Simulation summary

hybrid DFT (HSE06) predicts that CsTiO6I (P312) has a lattice parameter a of 5.174 Å, a lattice constant c of 6.800 Å, a crystal density of 4.252 g/cm³, a ⟨d_NN⟩ of 2.020 Å and a shortest interatomic contact of 1.875 Å.

DFT (r2SCAN) gives zirconium sulfide (Zr2S3) (R-3, rhombohedral) a lattice parameter a of 6.271 Å and a lattice constant c of 18.59 Å.